Simulation summary

| Formula | Symmetry | Theory | Hole mass (along a) [m_e] |
|---|---|---|---|
| C14H17ClN2OS2 | P-1, #2 | r2SCAN+rVV10 | 5.0 |